Simulation summary

Task: estimate the HSE06 hybrid DFT result for a substitutional C impurity at the O site (CO) in monoclinic hafnium oxide (charge +3, spin 1/2, on the O site with 3 Hf at a mean 2.08 Å, about C1 symmetry, nucleus: Hf with 6 O at 2.06 to 2.19 Å and 1 C at 2.31 Å, 2.31 Å from the atom with the most spin) (remark: the isotropic part lacks core polarization).
Answer: ¹⁷⁷Hf isotropic hyperfine parameter a$_{iso}$ 18.1 MHz and ¹⁷⁷Hf anisotropic hyperfine parameter b (A∥ = a + 2b) 11.1 MHz

Q: What does DFT (PBEsol) give for O at the Cu Σ3 (111)[1$\bar{1}$0] symmetric tilt GB (fcc) (solute concentration at the boundary of 1 atom/0.66 nm²) (remark: the same calculation in r2SCAN missed its lab check)?
A: The energy change on moving the solute from an interstitial site in bulk Cu to the most stable segregation site is -0.09 eV.

Task: estimate the PBEsol on HSE06 geometries result for a substitutional Mg atom (MgC) in diamond (carbon) (charge 0, spin 1, about C3v symmetry, nucleus: C with 3 C at 1.49 Å and 1 Mg at 1.83 Å, 3.02 Å from the atom with the most spin) (remark: not a gapped ground state in this method).
Answer: ¹³C Fermi contact term a 7.00 MHz, dipolar ¹³C hyperfine coupling constant T (A∥ = a$_{iso}$ + 2T) 7.37 MHz and Voronoi atomic spin population ρ 0.124 electrons

Q: What does ωB97M-V//PBE0-D3(BJ) give for the gas-phase reaction SbH2(NHtBu) → SbH2 + NHtBu (remark: not checked against measurements)?
A: The BDE_298 is 229.3 kJ/mol, the Gibbs free energy change of the reaction at 298 K and 1 bar is 177 kJ/mol, the Gibbs free energy change of the reaction at 500 K and 1 bar is 141 kJ/mol and the Gibbs free energy change of the reaction at 700 K and 1 bar is 106 kJ/mol.

Q: What does B2GP-PLYP-D3(BJ)//ωB97X-D3(BJ) give for gaseous GaH(OEt) (name: ethoxohydridogallium) (remark: not checked against measurements)?
A: The vertical IP is 7.93 eV, the first adiabatic ionization energy is 6.86 eV, the EA_v is 0.96 eV, the AEA is 1.46 eV and the anion VDE is 1.88 eV.

Task: estimate the rev-vdW-DF2 on r2SCAN+rVV10 geometries result for the reaction La-O + NH3 → La-NH2 + H-O of one molecule with one La-O bond in amorphous phase of LaAlO$_3$ (at one 2.37 Å bond picked for a low product, with the attacked La bonded to 6 O, and the leaving O to 4 La at angles of 96°, 115° and 138° to the bond) (remark: barely checked against measurements; a learned potential made the glass; other bonds change too; probably about 0.2 eV too low, to judge by coupled cluster on molecules; the search is unsure in glasses with a metal; the attacked bond doesn't fully break).
Answer: TS energy (relative to the isolated molecule and bare glass) 1.07 eV

Task: estimate the LAK on r2SCAN geometries result for a Ga atom (bonded to 4 O; 3.06 Å from the defect) at an O vacancy holding one H (charge +1; as H on metal; the missing O was bonded to 3 Ga; nearest metals Ga at 1.7 Å, Ga at 1.9 Å, Ga at 2.5 Å, Ga at 3.1 Å and Ga at 3.5 Å) in amorphous Ga2O3 (remark: such values missed their lab check; a learned potential made the glass).
Answer: C_Q(⁷¹Ga) 27.5 MHz

Task: estimate the rev-vdW-DF2 result for CH$_3$CH$_2$NHCH$_3$ adsorbed on the Ni(111) surface.
Answer: d(N_ads–Ni_surf), shortest 2.06 angstrom, adsorbate C–C bond length 1.52 angstrom and longest C–N bond in the adsorbed species 1.49 angstrom

Q: What does r2SCAN meta-GGA give for an O atom (bonded to 3 In; to 4 In without the defect; 3.26 Å from the defect) at an O vacancy (charge 0; the missing O was bonded to 3 In; nearest metals In at 1.3 Å, In at 2.2 Å, In at 3.0 Å, Zn at 3.3 Å and In at 3.3 Å) in amorphous In-Ga-Zn oxide (In:Ga:Zn = 5:1:6) (remark: not checked against measurements; a learned potential made the glass; includes a lasting rearrangement of the glass; with the core hole its sign may differ)?
A: The O 1s binding energy shift in the initial-state approximation, relative to the O mean in the pristine film is 0.17 eV and the initial-state oxygen 1s core-electron binding energy minus that of the same atom without the defect is 0.16 eV.

Task: estimate the transition-state theory on r2SCAN+rVV10 result for the reaction SiH4(g) → SiH3* + H* (dissociative adsorption) at the two atoms of one dimer (bare Ge and bare Ge) on clean 2×1 Si(001) with all top-layer sites occupied by germanium (surface supercell of 2.36 nm²) (remark: this method missed its lab check on barriers).
Answer: log rate (base 10, s⁻¹ per free site) with the gas at 1 Torr as the initial state, at 400 °C 1.4, log rate (base 10, s⁻¹ per free site) with the gas at 1 Torr as the initial state, at 600 °C 1.9, log rate (base 10, s⁻¹ per free site) with the gas at 1 Torr as the initial state, at 800 °C 2.2, log rate (base 10, s⁻¹ per free site) with the gas at 1 Torr as the initial state, at 1000 °C 2.5, log10 k$_{ads}$→TS (k in s⁻¹) at 400 °C 8.1 and log10 k$_{ads}$→TS (k in s⁻¹) at 600 °C 9.0

Q: What does ωB97M-V//r2SCAN+rVV10 give for the reaction OH* + MeSH → SMe* + H2O (MeSH = methanethiol) on methylated amorphous SiO2 (a model of SiOCH), with 2.8 Si-CH3 and 1.4 OH per nm² (1.45 nm² cell) (remark: r2SCAN+rVV10 missed its lab check on barriers; one patch of a glass that a learned potential made; the slab may have a lower form)?
A: The activation barrier from the adsorbed state is 1.75 eV and the E$_{TS}$ relative to the separated reactants is 1.21 eV.

Q: What does DFT (PBEsol) give for NaLi$_5$Sn$_4$ (R3m) (r2SCAN-relaxed structure)?
A: The average Fermi velocity is 5.46 ×10⁵ m/s.

Task: estimate the LAK on r2SCAN geometries result for an O atom (bonded to 4 In; 2.96 Å from the defect) at an O vacancy holding one H (charge +1; as H on metal; the missing O was bonded to 3 In; nearest metals In at 2.0 Å, In at 2.1 Å, In at 2.2 Å, In at 3.7 Å and In at 3.7 Å) in amorphous In-Ga oxide (In:Ga = 3:1) (remark: such values missed their lab check; a learned potential made the glass).
Answer: ¹⁷O quadrupolar coupling constant C_Q 3.02 MHz

Task: estimate the transition-state theory on HSE06-D3(BJ)//r2SCAN+rVV10 result for the reaction [C6H5N]H* + HfCl4 → [C6H5N]HfCl3* + HCl at a full inhibitor layer of aniline (bound by aniline + OH* → C6H6N* + H2O; 3.6 per nm²) on wurtzite CoO(0001) with 5.7 bridging OH per nm² (a model of cobalt's native oxide) (1.40 nm² cell, gas at 10 Pa) (remark: not checked against measurements; from a constrained structure, not a true saddle; other bonds change too; the products lie above the transition state; with estimated vibrations).
Answer: log10 of the net rate per site in s⁻¹ at 150 °C, for this reaction in the absence of competing ones -30.2, log10 of the net rate per site in s⁻¹ at 250 °C, for this reaction in the absence of competing ones -21.5 and log10 of the net rate per site in s⁻¹ at 350 °C, for this reaction in the absence of competing ones -15.7

Task: estimate the HSE06 hybrid DFT result for N on O's site in amorphous Ga-Zn oxide (Ga:Zn = 1:2) (at an O site originally bonded to Ga at 1.87 Å, Zn at 1.99 Å, Zn at 2.20 Å, Zn at 2.21 Å) (remark: a learned potential made the glass; not checked against measurements, and a related check on crystals missed; a single hole may be bound too weakly; one site in one model).
Answer: effective correlation energy U 0.68 eV

Q: What does HSE06-D3(BJ)//r2SCAN+rVV10 give for a neutral C atom on Si's site in H-covered Si(001)-2×1, strained by +1.5% in its plane (surface supercell of 2.44 nm²) (remark: r2SCAN+rVV10 missed its lab check)?
A: The segregation energy from layer 9 to the surface layer, negative if favorable is -1.09 eV, the E$_{seg}$(9→2), negative = favourable is -0.47 eV, the segregation energy from the ninth to the third atomic layer (between the dimer rows), negative if favourable is 0.50 eV, the E$_{seg}$, 9th → 3rd layer, under a dimer row (negative if favorable) is -0.64 eV, the ΔE$_{seg}$ (L9 → L4, trough site between dimer rows), <0 favourable is 0.31 eV and the fourth-layer segregation energy under a dimer row, referenced to the ninth layer, negative if favourable is -0.47 eV.

Task: estimate the ωB97X-D3(BJ) result for gaseous Zn(nPr) (name: propylzinc).
Answer: zero-point energy 2.519 eV

Q: What does r2SCAN+rVV10 on rescaled r2SCAN geometries give for the F interstitial (F$_{i}$) in titanium nitride (Fm$\bar{3}$m) (energetically preferred site, F with 4 Ti and 4 N neighbors, referenced to F$_2$ gas) (remark: not checked against measurements)?
A: The dissolution energy neglecting zero-point vibrations is 2.30 eV and the E$_{sol}$ incl. r2SCAN ZPE is 2.38 eV.

Task: estimate the scalar-relativistic r2SCAN result for a two-atom system of uncharged Ne and Pb in free space (lowest state found, positive when the dipole vector (− to +) points toward Pb).
Answer: electric dipole moment at an internuclear distance of 2 Å -1.63 D, electric dipole moment at an internuclear distance of 2.2 Å -1.16 D, electric dipole moment at an internuclear distance of 2.4 Å -0.80 D, electric dipole moment at an internuclear distance of 2.6 Å -0.54 D and electric dipole moment at an internuclear distance of 2.8 Å -0.36 D

Task: estimate the transition-state theory on ωB97M-V//PBE0-D3(BJ) result for the gas-phase reaction AlMe2(StBu) → AlMe2(SH) + Me2C=CH2 (remark: not checked against measurements).
Answer: log10 of the high-pressure-limit unimolecular rate constant k∞ in s⁻¹ at 200 °C -11.9, log10 of the high-pressure-limit unimolecular rate constant k∞ in s⁻¹ at 300 °C -7.3 and log10 of the high-pressure-limit unimolecular rate constant k∞ in s⁻¹ at 400 °C -4.1

Task: estimate the r2SCAN+rVV10//rev-vdW-DF2 result for the (111) surface of RhSi (Pnma) (outer planes as cut: Si/Rh/Si2/Rh at depths of 0.0/0.2/0.3/0.4 Å, axes: 5.6 × 3.1 × 6.4 Å) (remark: not checked against measurements).
Answer: vacuum work function 4.73 eV

Q: What does transition-state theory on r2SCAN+rVV10 give for the etch step SF6(g) → 3 F (each on 1 Al) + SF3 (near the surface, with no covalent bond to it), where the SF3 is held as a cation (SF6 breaking its S-F bond) on bare Al(111) (1.10 nm² cell) (remark: not checked against measurements; a structure isn't fully relaxed)?
A: The lg(r/s⁻¹) per free surface site at 25 °C, starting from the gas at a pressure of 1 Torr is 1.9, the lg(r/s⁻¹) per free surface site at 250 °C, starting from the gas at a pressure of 1 Torr is 2.8, the lg(r/s⁻¹) per free surface site at 600 °C, starting from the gas at a pressure of 1 Torr is 3.5, the log10 k$_{ads}$→TS (s⁻¹) at 25 °C, adsorbed state as reactant is 9.5 and the log10 k$_{ads}$→TS (s⁻¹) at 250 °C, adsorbed state as reactant is 11.4.

Task: estimate the ωB97X-D3(BJ) result for gaseous Ga(acac)2 (name: bis(acetylacetonato)gallium).
Answer: zero-point energy 6.156 eV

Q: What does RPBE//rev-vdW-DF2 give for AlI adsorbed on the Mo(110) surface (remark: the same calculation in rev-vdW-DF2 missed its lab check on binding energies)?
A: The harmonic Gibbs free energy of adsorption at 10 Pa and 200 °C is -1.17 eV, the harmonic Gibbs free energy of adsorption at 10 Pa and 300 °C is -0.93 eV and the harmonic Gibbs free energy of adsorption at 10 Pa and 400 °C is -0.69 eV.